DFT results

Formula, Case, Functional, Remark, Result
"elementary step cyclo[C(CH3)(SiCl3)CHCHCHCH]* → cyclo[C(CH3)(SiCl2)CHCHCHCH]* + Cl* on Si-terminated HfSi (210), axes b < c < a", -, rev-vdW-DF2, not checked against measurements, ΔrE for separately adsorbed species -1.99 eV
"F-covered monoclinic ZrO2(-111), 18.0 F atoms/nm²", "ligand transfer F* + SiCl4 → Cl* + SiFCl3, which hands Cl to a top Zr atom (originally bonded to 5 F and 3 O; already with 1 Cl in place of as many F), 1.33 nm² cell", r2SCAN+rVV10, "not checked against measurements; the product has a lower form; the starting surface has a lower form; the surface is metastable, as it has a lower form", "overall reaction energy, separated reactants to separated products 1.16 eV; E_des of the gaseous product 0.97 eV"
otherwise clean InSb(110), "reaction Cl* + H* → HCl(g) (recombinative desorption) at two bonded surface atoms (In-Cl and Sb-H), 1.80 nm² cell", ωB97M-V//r2SCAN+rVV10, not checked against measurements, ΔE_rxn (separated products) 1.05 eV; energy of reaction to the adsorbed products (desorption not included) 0.63 eV; product desorption energy 0.42 eV
reaction H2* → 2 H* on Ru(10-15) precovered with 1.8 chd per nm², "1.69 nm² cell, chd: 1,3-cyclohexadiene", r2SCAN+rVV10//rev-vdW-DF2, not checked against measurements; an adsorbed state may be short-lived; it may split as it lands, ΔrE for separately adsorbed species -0.82 eV
Cl elimination from adsorbed SiH3Cl to adsorbed SiH3 on Si-terminated Mo3Si(110) already carrying 8.9 Cl/nm², 1.35 nm² cell, RPBE//rev-vdW-DF2, "not checked against measurements; the layer rearranges into a higher form than its reference, and a lower one may exist", ΔrE for separately adsorbed species 3.11 eV
"Cu(P(CH3)3)(ads) → Cu(ads) + P(CH3)3(ads) on η2-CuAl(001) (mixed Al/Cu termination, cell axes ordered b < c < a)", -, optB88-vdW//rev-vdW-DF2, this method puts whole depositions too far uphill, ΔrE for separately adsorbed species 0.28 eV
H-terminated Si(100)-(2×1) (one H per dimer atom), "etch step (*Si)2(*SiH)SnH + H(g) → (*Si)2SnH2 + *SiH• (H• breaking the Sn-Si dimer bond, from the Sn side; Sn in place of the reacting Si atom), 1.18 nm² cell", HSE06-D3(BJ)//r2SCAN+rVV10 with a ωB97M-V cluster correction, not checked against measurements, reaction energy ΔEr (product relative to isolated reactants) -0.94 eV
elementary step *MoOBr2 → *MoOBr + *Br on tetragonal-phase MoSi2(110) with mixed Mo/Si termination, -, RPBE//rev-vdW-DF2, this method puts whole depositions too far uphill, ΔrE for separately adsorbed species -0.12 eV
surface reaction CH3CH2OH_ads → CH3CHOH_ads + H_ads on Mo(110) with 10.7 × 10¹⁴ cm⁻² of preadsorbed O, 1.12 nm² cell, RPBE//rev-vdW-DF2, not checked against measurements; the layer rearranges into a lower form than its reference; the layer has a lower arrangement that the search missed, ΔrE for separately adsorbed species 0.42 eV
clean (2×2)-reconstructed GaAs(111)B surface, "reaction H2O(g) → OH* + H* (dissociative adsorption) at two atoms of one trimer (bare As and bare As), 1.66 nm² cell", r2SCAN+rVV10, not checked against measurements; other bonds change too, ΔE_rxn from the separated reactants to the product 1.81 eV
the reaction Ir(cyclo[CH2CH2CHCHCH2CHCHCH])(MeCp)* → Ir(MeCp)* + cyclo[CH2CH2CHCHCH2CHCHCH]* on Ir(100), -, optB88-vdW//rev-vdW-DF2, "this method puts whole depositions too far uphill; an adsorbate's ring lies on the surface, and has nearly left its metal; close to its periodic image, so may depend on the cell's size", ΔrE for separately adsorbed species -0.97 eV
dissociation of adsorbed Ta(CH3O)(NH2) to adsorbed Ta(CH3O) and NH2 on N-terminated ε-TaN(10-11), -, r2SCAN+rVV10//rev-vdW-DF2, this method puts whole depositions too far uphill, ΔrE for separately adsorbed species -0.11 eV
GeSe (amorphous), "reaction Ge-Ge + H2O → Ge-OH + H-Ge of one molecule with one Ge-Ge bond, lowest found in a search over such bonds", r2SCAN+rVV10, this method missed its lab check on reaction energies; a learned potential made the glass, overall reaction energy from the free gas molecule and guest-free glass to the product (negative if downhill) 0.12 eV
AlF3/α-AlF3(01-12) with one AlF3 unit added, "ligand transfer F* + Zn(acac)2 → acac* + ZnF(acac), which hands acac to the added Al atom (originally bonded to 5 F), 1.92 nm² cell", RPBE//r2SCAN+rVV10, not checked against measurements; the product has a lower form, energy of the separated products relative to the most strongly bound state found 0.76 eV
sp²-bonded a-BN, "reaction B-N + HBr → B-Br + H-N of one molecule with one B-N bond, at one 1.44 Å bond picked for a low transition state, with the attacked B bonded to 3 N, and the leaving N to 3 B at angles of 106° and 112° to the bond", r2SCAN+rVV10, this method missed its lab check on reaction energies; the glass is a bond-switching model; the molecule falls apart with no barrier; the attacked bond doesn't fully break, overall reaction energy from the free gas molecule and guest-free glass to the product (negative if downhill) -1.22 eV
"a-Si2N2O (1.7 NH2 nm⁻², 3.4 OH nm⁻², 3.4 NH nm⁻²)", "etch step (*O)SiF3 + HF(g) + HF(g) → *OH + HF(g) + SiF4(g) (HF breaking the last Si-O back bond, with a second HF as the proton's relay; once the site has reacted with 2 HF; the site also has a dative bond to *NH2), at the Si that starts bonded to F at 1.64, F at 1.64, F at 1.67, N at 1.75 and O at 1.77 Å, whose 1.77 Å bond breaks, 1.18 nm² cell", RPBE//r2SCAN+rVV10, "not checked against measurements; its edge-sharing tetrahedra may be unusually reactive; one patch of a glass that a learned potential made; one site of one small amorphous model; the reference surface relaxed to a lower form; the surface is metastable, as it has a lower form", overall reaction energy (isolated reactants to isolated products) -1.26 eV
"Ru(CH3CH(CH2)CH3)F4* -> Ru(CH3C(CH2)CH3)F4* + H* on RuAl(110), Al/Ru terminated", -, rev-vdW-DF2, this method puts whole depositions too far uphill, ΔrE for separately adsorbed species -0.57 eV
amorphous La2Si2O7, "reaction La-O + HCl → La-Cl + H-O of one molecule with one La-O bond, at one 2.64 Å bond picked as typical, with the attacked La bonded to 8 O, and the leaving O to 1 Si and 3 La at angles of 94°, 98° and 113° to the bond", rev-vdW-DF2 on r2SCAN+rVV10 geometries, the same calculation in r2SCAN+rVV10 missed its lab check on reaction energies; a learned potential made the glass; other bonds change too; the search is unsure in glasses with a metal; the molecule falls apart with no barrier; the attacked bond doesn't fully break, overall reaction energy from the free gas molecule and guest-free glass to the product (negative if downhill) -0.21 eV
the reaction CH3C(CH3)NCCH3* → CH3C(CH3)N* + CH3C* on Al-terminated Ni2Al3(10-11), -, optB88-vdW//rev-vdW-DF2, not checked against measurements, ΔrE for separately adsorbed species -1.50 eV
"hydroxylated wurtzite ZnO(0001), with 5.6 bridging OH per nm²", "etch step *Zn + *OH + HCl(g) + H2O(g) → *Zn-Cl + H2O(g) + H2O(g) (HCl turning OH into H2O, with H2O as the proton's relay), 1.08 nm² cell", HSE06-D3(BJ)//r2SCAN+rVV10, not checked against measurements; other bonds change too; the polar slab has an unscreened field, reaction energy before product desorption (relative to isolated reactants) -3.61 eV
In2O3 (amorphous), "reaction In-O + H2S → In-SH + H-O of one molecule with one In-O bond, at one 2.32 Å bond picked for a low product, with the attacked In bonded to 5 O, and the leaving O to 4 In at angles of 90°, 105° and 135° to the bond", r2SCAN+rVV10, this method missed its lab check on reaction energies; a learned potential made the glass; other bonds change too; the search is unsure in glasses with a metal; the molecule falls apart with no barrier; includes a lasting rearrangement of the glass, overall reaction energy from the free gas molecule and guest-free glass to the product (negative if downhill) 0.82 eV
CaMgSi2O6 (amorphous), "reaction Ca-O + H2 → Ca-H + H-O of one molecule with one Ca-O bond, lowest found in a search over such bonds", rev-vdW-DF2 on r2SCAN+rVV10 geometries, the same calculation in r2SCAN+rVV10 missed its lab check on reaction energies; a learned potential made the glass; the search is unsure in glasses with a metal, overall reaction energy from the free gas molecule and guest-free glass to the product (negative if downhill) 0.86 eV
CH3CCH* dissociation to CH3CC* + H* on the (110) face of Al-terminated D0₂₃ (ZrAl3-type) ZrAl3, -, optB88-vdW//rev-vdW-DF2, not checked against measurements, ΔrE for separately adsorbed species 0.72 eV
reaction Zr(N(CH3)2)3(Cp)* → Zr(cyclo[CCHCHCHCH])(N(CH3)2)3* + H* on Si-terminated ZrSi2(021) (axes c < a < b), -, RPBE//rev-vdW-DF2, this method puts whole depositions too far uphill, ΔrE for separately adsorbed species -0.36 eV